YAgGa₂Al₂ (P-3m1) was studied in r2SCAN, where its Fermi-level density of states equals 0.17 per eV per atom.